W(CO)₅(ads) on W(110) was studied in r2SCAN+rVV10//rev-vdW-DF2 (remark: the same calculation in rev-vdW-DF2 missed its lab check), where its energy of formation from W(s), CH₄(g), H₂O(g) and H₂(g) equals 5.40 eV.

Within DFT (PBEsol), the band of the Si-O stretch of OH bonded to Si (mixed with the bend of OH bonded to Si; motion of the slab's own bonds; 4 modes per cell) at the reacting site before the step O-H* + GaMe3 → O-GaMe2* + CH4 on (101)-oriented alpha-cristobalite SiO₂ with 4.9 Q3 Si-OH surface sites per nm² (1.6 nm² surface cell) (remark: not checked against measurements; rough, from few k-points) is found to have an integrated IR absorption intensity per cell, summed over both in-plane polarisations of 610 km/mol.

Within r2SCAN meta-GGA, the iridium interstitial in β-silicon nitride (charge -1, atom: Si with 4 N at 1.76 to 1.86 Å and 1 Ir at 2.29 Å, 2.3 Å from the defect) is found to have a net Bader charge on Si in the ground state of 3.01 e and a change in Si Bader charge relative to the perfect crystal of -0.07 e.

non-polar orthorhombic (Pbcn) HfO2 with Zr on 75% of the cation sites, with the dopants filling adjacent cation planes in turn, normal to the polar phase's a axis (σ = 0, Zr₂₄Hf₈O₆₄ supercell) was studied in HSE06 on r2SCAN+rVV10 geometries, where its computed band gap (counting any defect levels) equals 6.24 eV.

Within r2SCAN meta-GGA, Ni₅Ga₃Sn₂ [No. 63] (crystal structure from r2SCAN, cell edges a, c, b in order of increasing length) is found to have an areal ballistic conductance for transport normal to the (111) plane of 0.681 ×10¹⁵ S/m².

A surface Si atom (bonded to H, 4 Ni and Si; 0.1 Å above the adsorbate-free surface's top heavy atom) beside reacted trisilylamine (split into H7NSi3 (on Ni and Si), H (on Si) and H (on Ni)) on bare, unpassivated NiSi(010) (space group No. 62, Pnma setting, b shortest) (at a coverage of 0.89/nm²) was studied in RPBE ΔSCF on r2SCAN+rVV10 geometries (remark: its lab check passed, but had no case like this; the thin slab distorts; the surface is metastable, as it has a lower form; other products may be lower), where its Si 2p3/2 core-level binding energy relative to E_F (calibrated against one experimental peak) equals 99.30 eV and its silicon 2p3/2 core-electron binding energy shift (ΔCEBE) from the same level in the substrate equals -0.37 eV.

Within HSE06 on r2SCAN geometries, an O atom (bonded to 1 In, 1 Ga and 1 Zn; 3.29 Å from the defect) at interstitial H (charge +1; as a hydroxyl; nearest metals Ga at 2.4 Å, Zn at 2.5 Å, Ga at 3.1 Å, In at 3.2 Å and Zn at 3.7 Å) in amorphous mixed oxide of indium, gallium and zinc in the atomic proportions 3:2:1 (remark: such values missed their lab check; a learned potential made the glass) is found to have a ¹⁷O quadrupolar coupling constant C_Q of 5.40 MHz.

Within scalar-relativistic MP2, a neutral Co atom interacting with a neutral Ir atom in vacuum (lowest-energy state found, with respect to the isolated atoms) (remark: not checked against measurements; lacks spin-orbit coupling, which matters here; far from CCSD(T), as second order isn't enough) is found to have a pair potential V(r) at r = 1.3 Å of 26.52 eV and a pair potential V(r) at r = 1.4 Å of 13.76 eV.

The reaction RuCp2 → C10H9Ru* + H* (by C-H scission, with the H going to the surface's N; RuCp2 = bis(cyclopentadienyl)ruthenium) at a full inhibitor layer of bis(dimethylamino)dimethylsilane (bound by SiMe2(NMe2)2 → SiC4H12N* + C2H6N*; 1.1 per nm²) on clean TiN (100) facet (surface cell area 1.78 nm²) was studied in r2SCAN+rVV10, where its d(H–N) of the reacting pair at the TS equals 1.27 Å, its d(C–H) of the reacting pair at the TS equals 1.59 Å and its d(C–Ti) of the reacting pair at the TS equals 2.44 Å.

An F atom (in ClF; bonded to Cl; accepting an H bond from O) of reacted ClF3 (split into ClF2O (with O from the slab, on In) and F (on In)) on non-crystalline InGaZnO₄ carrying 6.9 OH per nm² of surface (at a coverage of 0.86/nm²) was studied in PBEsol ΔSCF on r2SCAN+rVV10 geometries (remark: not checked against measurements; one small patch, and a learned potential made the glass; the surface is metastable, as it has a lower form; other products may be lower; less sure, as electrons probably drifted into a level that the hole pulls down), where its core-level shift (CLS) of F 1s with respect to the mean over the distinct F atoms bound to Cl in the free ClF₃ molecule equals -3.92 eV.

Hf₀.₅Zr₀.₅O₂:Yb (Pca2₁, 6.25% cation-site substitution, 1.56% of O sites vacant for charge balance) (0 GPa, Hf₁₅Zr₁₅Yb₂O₆₃ quasirandom supercell, single configuration) was studied in r2SCAN+rVV10, where its average volume per cation equals 33.77 Å3 and its mean polar displacement of the anions from their fluorite sites equals 0.273 Å.

La₂BiO₂ [No. 139] (r²SCAN geometry) was studied in r2SCAN + SOC, where its mean Fermi velocity v_F equals 8.19 ×10⁵ m/s.

the gas-phase dissociation Si(CF3)F2⁻ → Si(CF3)F⁻ + F was studied in ωB97M-V//ωB97X-D3(BJ) (remark: not checked against measurements), where its ΔE_diss(0 K) equals 6.38 eV.

Ti in place of one Ni atom 0.7 Å below the Ni-terminated δ-Ni2Si(100) surface (axes b < a < c) was studied in r2SCAN+rVV10 on rescaled rev-vdW-DF2 geometries (remark: the same calculation in rev-vdW-DF2 missed its lab check on pure metals; a host atom moved far off its site), where its energy of segregation from the corresponding site 3.8 Å deep to this site (negative if favorable) equals -0.15 eV.

Be on Zr's site in monoclinic ZrO2 [P21/c] (in its lowest form at each charge) was studied in r2SCAN meta-GGA (remark: not checked against measurements), where its lowest principal value of the force dipole tensor at defect charge q = -2, Fermi level at the top of the valence band (positive when it dilates the crystal) equals -2.3 eV, its median eigenvalue of P_ij for q = -2 and E_F = E_v (positive = lattice expansion) equals 2.9 eV and its highest elastic dipole principal value for the defect with charge -2, Fermi level at the top of the valence band (expansion positive) equals 10.7 eV.

Within transition-state theory on optB88-vdW//r2SCAN+rVV10, the reaction [C4H9S]* + Ru(EtCp)2 → EtCp* + [C4H9S]Ru(EtCp) (Ru(EtCp)2 = bis(ethylcyclopentadienyl)ruthenium) at a full inhibitor layer of butanethiol (bound by BuSH + OH* → C4H9S* + H2O; 5.7 per nm²) on native oxide of Co metal (wurtzite CoO(0001) model, 5.7 bridging OH groups per nm²) (at a gas pressure of 10 Pa, in a 1.40 nm² simulation cell) (remark: not checked against measurements; a structure isn't fully relaxed; from a constrained structure, not a true saddle; the final products' energy is unknown; this method nearly closes the oxide's gap; with estimated vibrations) is found to have a log10 of the net turnover frequency in s⁻¹ at 150 °C, neglecting competing reactions of -110.3, a log10 of the net turnover frequency in s⁻¹ at 250 °C, neglecting competing reactions of -89.4 and a log10 of the net turnover frequency in s⁻¹ at 350 °C, neglecting competing reactions of -75.3.

a neutral He atom interacting with a neutral Xe atom in vacuum (lowest state found, head-on (180° c.m. scattering), c.m. energies) was studied in scalar-relativistic MP2 (remark: the same calculation in r2SCAN missed its lab check on noble gases' repulsion below 80 eV), where its r_min(E = 1 eV) equals 2.144 Å, its r_min(E = 3 eV) equals 1.806 Å, its r_min(E = 10 eV) equals 1.405 Å, its r_min(E = 30 eV) equals 1.030 Å, its r_min(E = 100 eV) equals 0.717 Å and its r_min(E = 300 eV) equals 0.4856 Å.

Within HSE06+D3(BJ)//r2SCAN+rVV10, Mo6 cluster adsorbed on monolayer WSe₂ (lowest-lying isomer found, unreacted with the support) (remark: the same calculation in r2SCAN+rVV10 missed its lab check) is found to have an E_b/n relative to isolated adatoms (positive = attractive) of 2.06 eV and an energy released per atom on forming the adsorbed cluster from free gas-phase atoms (positive if exothermic) of 3.08 eV.

CsCl-type rhodium aluminide was studied in r2SCAN meta-GGA (remark: not checked against measurements), where its relative Fermi surface area of closed hole-like pockets equals 45 % and its contribution of closed electron sheets to the total Fermi surface area equals 55 %.

Within rev-vdW-DF2, breakdown of CHCHCHCO already adsorbed on rhodium (211) into CHCHCH* and CO* is found to have a breaking C–C bond length in the transition state of 1.74 Å, a ν_imag of the transition state (magnitude, slab frozen) of 358 cm^-1, a q_Bader(ads) at the TS of -0.45 e and a ΔE_ZPE‡ for the forward reaction of -0.07 eV.

the reaction Pt(CH3)2(cod)* → Pt(CH2)(CH3)(cod)* + H* on Si-terminated PtSi(011) (axes b < a < c) (cod: 1,5-cyclooctadiene) was studied in rev-vdW-DF2 (remark: this method puts whole depositions too far uphill), where its reaction energy for separately adsorbed reactants and products equals -0.79 eV.

wurtzite Al0.67Sc0.33N with Zn on 18.8% of the cation sites and compensating vacancies on 6.25% of the N sites (stress-free, one quasi-random Al23Sc16Zn9N45 cell) was studied in DFT-LDA, where its static dielectric constant in the c-plane, strain-clamped equals 10.06 and its low-frequency dielectric constant for E ∥ c, clamped cell equals 15.51.

Within r2SCAN meta-GGA, an In atom (bonded to 5 O; 2.65 Å from the defect) at an O vacancy holding one H (charge +1; as H on metal; the missing O was bonded to 3 In and 1 Zn; nearest metals Zn at 1.9 Å, In at 2.1 Å, In at 2.5 Å, In at 2.6 Å and Zn at 3.5 Å) in amorphous mixed oxide of indium, gallium and zinc in the atomic proportions 2:1:1 (remark: such values missed their lab check, which had only other elements; a learned potential made the glass) is found to have a C_Q(¹¹⁵In) of 395 MHz and an asymmetry η_Q of the quadrupole coupling tensor of 0.14.

Within r2SCAN+rVV10, wurtzite GaN with Mg on 33.3% of the cation sites and Nb on 16.7% of the cation sites (stress-free, one quasi-random Ga24Mg16Nb8N48 cell, single domain) (remark: not checked against measurements) is found to have a 33 component of the piezoelectric stress tensor e of 1.79 C/m², a 31 component of the piezoelectric stress tensor e of -0.42 C/m², a 15 component of the piezoelectric stress tensor e of -0.20 C/m² and an e31,f of -1.31 C/m².

Within r2SCAN meta-GGA, a Ga atom (bonded to 4 O; 3.99 Å from the defect) at an O vacancy holding one H (charge +1; as H on metal; the missing O was bonded to 1 In and 2 Ga; nearest metals Ga at 1.8 Å, In at 2.2 Å, Ga at 2.3 Å, Ga at 3.4 Å and Ga at 3.7 Å) in non-crystalline In-Ga oxide of metal composition In:Ga = 1:5 (remark: not checked against measurements; a learned potential made the glass; without the cell's charged background, about 0.2 eV higher per unit of positive charge; with the core hole its sign may differ) is found to have an initial-state gallium 1s core-electron binding energy minus its mean value in the film without defects of 0.31 eV and an initial-state chemical shift of the Ga 1s XPS binding energy from the same atom's defect-free value of 0.08 eV.

Within HSE06 ΔSCF on r2SCAN geometries, an In atom (with a share of the trapped electrons; neighbours O at 2.16, 2.19, 2.30, 2.56 and 2.57 Å; nearest metal Zn at 2.77 Å; 2.01 Å from the defect) at an O vacancy (charge 0; the missing O was bonded to 2 In and 2 Zn; nearest metals Zn at 1.7 Å, In at 2.0 Å, In at 2.1 Å, Zn at 2.4 Å and In at 3.2 Å) in amorphous mixed oxide of indium, gallium and zinc in the atomic proportions 1:1:2 (remark: not checked against measurements; a learned potential made the glass) is found to have an In 3d XPS binding energy shift vs. the mean over In atoms in the defect-free film of -0.21 eV.

Within DFT-LDA, tetragonal (P42/nmc) HfO₂:Er with Er at a cation-site fraction of 12.5% and compensating V_O at an O-site fraction of 3.12% (0 GPa, Hf₂₈Er₄O₆₂ quasirandom supercell, single configuration) (remark: the same calculation in r2SCAN+rVV10 missed its lab check; the tetragonal cell is distorted, and is tetragonal only on average) is found to have a direction-averaged clamped-strain static permittivity of 31.7, an ε_min^S (static, smallest principal value) of 29.4, an intermediate principal static dielectric constant (strain-clamped) of 31.3 and a largest principal static dielectric constant at fixed strain of 34.5.

zirconium monosilicide [No. 63] (Zr-rich by 0.2 at.%) was studied in r2SCAN + transition-state theory with r2SCAN vibrations (remark: this method missed its lab check on diffusion in compounds; a lower path may exist), where its E_a(D_f.u., ∥ b, 300 °C) for net transport of whole formula units, non-tracer equals 5.43 eV, its lg(D_∥b/(cm²/s)) for net, non-tracer transport of complete formula units, T = 100 °C equals -74.1, its lg(D_∥b/(cm²/s)) for net, non-tracer transport of complete formula units, T = 300 °C equals -48.5, its lg(D_∥b/(cm²/s)) for net, non-tracer transport of complete formula units, T = 400 °C equals -41.4, its D_0 for net transport of whole formula units (not tracer), ∥ b equals 0.2 cm²/s and its b-axis activation volume for net diffusive transport of whole formula units (not tracer diffusion) equals 1.36 atomic volumes.

Within PBE0-D3(BJ)//ωB97X-D3(BJ), dissociative electron attachment to gas-phase TaF₃(OH) producing TaF₃⁻ and OH (remark: not checked against measurements) is found to have a thermodynamic threshold (T = 0 K) of 4.00 eV.

Within rev-vdW-DF2//r2SCAN+rVV10, the removal of one surface atom as SiF3(g) on 4H-SiC(0001), with one H on each top Si atom, after adsorbing 4.1 HF per nm² (0.98 nm² supercell) (remark: not checked against measurements; a rebuilt layer, which a real surface needn't reach; an upper bound; on the hexagonally stacked one of this polytype's two terraces) is found to have a lowest-energy removal cost among the sites examined, any ligands taken off the surface of 4.12 eV.

F atom elimination from WF₄Cl upon gas-phase electron capture to leave the WF₃Cl⁻ anion was studied in ωB97M-V//ωB97X-D3(BJ) (remark: not checked against measurements), where its thermodynamic threshold (T = 0 K) equals 2.40 eV.

the reaction Ir(Cp)* → Ir* + (Cp)* on Ir(111) precovered with 5.8 O per nm² (supercell area of 1.03 nm²) was studied in optB88-vdW//rev-vdW-DF2 (remark: the same calculation in rev-vdW-DF2 missed its lab check on clean surfaces' barriers; DFT didn't follow the whole path), where its activation energy from the adsorbed reactant equals 2.35 eV, its reverse reaction barrier with respect to separately adsorbed products equals 1.98 eV and its transition-state energy relative to that on the clean surface, both referenced to the gas phase equals 1.32 eV.